{"compound": "ZrSnSe4", "space_group": "P2/m, monoclinic", "system": "sheet, number of layers: 3", "method": "DFT-PBE", "density of states N(E) averaged over approximately E_F ± 0.2 eV [states/eV per atom]": 0.244}
{"compound": "CoPt", "system": "(001) film, ~9 Å slab cut parallel to {10-10} of the hexagonal parent structure, with Rh occupying the outermost Pt sites", "method": "DFT-PBEsol", "density of states N(E) averaged over approximately E_F ± 0.2 eV [states/eV per atom]": 1.139, "spin polarisation in the vicinity of the Fermi level [%]": -46.55, "maximum local spin moment [μ_B]": 2.021}
{"compound": "TiMoCo (010) surface", "space_group": "Ima2, orthorhombic", "system": "11.7-Å-thick slab", "method": "DFT-r2SCAN", "density of states N(E) averaged over approximately E_F ± 0.2 eV [states/eV per atom]": 1.100}
{"compound": "SbNbSe4", "space_group": "P2/m, monoclinic", "method": "optB88-vdW", "density of states N(E) averaged over approximately E_F ± 0.2 eV [states/eV per atom]": 0.213}
{"compound": "C54 TiGe2 (001) surface", "space_group": "Fddd, orthorhombic", "system": "11.0-Å-thick slab", "method": "WC", "density of states N(E) averaged over approximately E_F ± 0.2 eV [states/eV per atom]": 0.757}
{"compound": "Cu2Al3 (10-10) surface", "space_group": "P-3m1, trigonal", "system": "10.8-Å-thick slab", "method": "DFT-PBEsol", "density of states N(E) averaged over approximately E_F ± 0.2 eV [states/eV per atom]": 0.363}
{"compound": "WMoSi4", "system": "(010) film, film thickness ca. 8 Å, Miller indices {001} referred to the underlying tetragonal lattice", "method": "DFT-PBE", "remark": "doubtful", "density of states N(E) averaged over approximately E_F ± 0.2 eV [states/eV per atom]": 0.484}
{"compound": "B2 VFe (110) surface", "system": "4.0-Å-thick slab", "method": "r2SCAN+rVV10", "remark": "doubtful", "density of states N(E) averaged over approximately E_F ± 0.2 eV [states/eV per atom]": 0.737, "spin polarisation in the vicinity of the Fermi level [%]": -13.84, "maximum local spin moment [μ_B]": 2.117}
{"compound": "Al", "system": "(111) film, thickness ≈ 9 Å, In substituted for the outermost Al", "method": "DFT-r2SCAN", "remark": "doubtful", "density of states N(E) averaged over approximately E_F ± 0.2 eV [states/eV per atom]": 0.347}
{"compound": "rock-salt ZrC (110) surface", "system": "6.6-Å-thick slab", "method": "PW91", "density of states N(E) averaged over approximately E_F ± 0.2 eV [states/eV per atom]": 0.232}
{"compound": "1T-TiSe2", "space_group": "P-3m1, trigonal", "system": "sheet, number of layers: 2", "method": "PBE+D3(BJ)", "density of states N(E) averaged over approximately E_F ± 0.2 eV [states/eV per atom]": 0.283}
{"compound": "epsilon-Au3In", "method": "DFT-PBE", "density of states N(E) averaged over approximately E_F ± 0.2 eV [states/eV per atom]": 0.298}
{"compound": "Ag", "space_group": "R-3m", "system": "(0001) surface, 14.0 Å film", "method": "DFT-PBE", "density of states N(E) averaged over approximately E_F ± 0.2 eV [states/eV per atom]": 0.297}
{"compound": "WC-type TaN (11-20) surface", "system": "4.4-Å-thick slab", "method": "WC", "density of states N(E) averaged over approximately E_F ± 0.2 eV [states/eV per atom]": 0.983}
{"compound": "NiPt (11-20) surface", "space_group": "R-3m, rhombohedral", "system": "6.7-Å-thick slab", "method": "DFT (LDA)", "density of states N(E) averaged over approximately E_F ± 0.2 eV [states/eV per atom]": 1.735, "spin polarisation in the vicinity of the Fermi level [%]": -55.72, "maximum local spin moment [μ_B]": 0.845}
{"compound": "Ru", "system": "(001) film, about 10 Å thick", "method": "DFT-PBEsol", "density of states N(E) averaged over approximately E_F ± 0.2 eV [states/eV per atom]": 1.536}
{"compound": "B2 ScAg", "space_group": "Pm-3m, cubic", "method": "r2SCAN+rVV10", "density of states N(E) averaged over approximately E_F ± 0.2 eV [states/eV per atom]": 0.706, "mean Fermi velocity ⟨v_F⟩ [10⁵ m/s]": 5.261}
{"compound": "Pt3Ge (010) surface", "space_group": "C2/m, monoclinic", "system": "7.8-Å-thick slab", "method": "DFT-PBEsol", "density of states N(E) averaged over approximately E_F ± 0.2 eV [states/eV per atom]": 0.677}
{"compound": "Ni3Cu3Al2", "space_group": "R-3m", "system": "(11-20) surface, 10.2 Å film", "method": "r2SCAN+rVV10", "density of states N(E) averaged over approximately E_F ± 0.2 eV [states/eV per atom]": 0.533}
{"compound": "Ta2AsP", "space_group": "Imm2", "system": "(010) surface, 5.1 Å film", "method": "DFT-PBE", "density of states N(E) averaged over approximately E_F ± 0.2 eV [states/eV per atom]": 0.832}
{"compound": "γ-MoC", "space_group": "P-6m2", "system": "(11-20) surface, 10.1 Å film", "method": "DFT-PBEsol", "density of states N(E) averaged over approximately E_F ± 0.2 eV [states/eV per atom]": 0.442}
{"compound": "Ag3Zn (111) surface", "space_group": "Pm-3m, cubic", "system": "6.9-Å-thick slab", "method": "DFT-PBEsol", "remark": "doubtful", "density of states N(E) averaged over approximately E_F ± 0.2 eV [states/eV per atom]": 0.329}
{"compound": "MgCuAl2", "space_group": "Cmcm", "system": "(001) surface, 7.0 Å film", "method": "DFT-PBEsol", "density of states N(E) averaged over approximately E_F ± 0.2 eV [states/eV per atom]": 0.406}
{"compound": "Ag2GeO3 (100) surface", "space_group": "Pmmn, orthorhombic", "system": "9.1-Å-thick slab", "method": "DFT-PBE", "remark": "doubtful", "density of states N(E) averaged over approximately E_F ± 0.2 eV [states/eV per atom]": 0.085}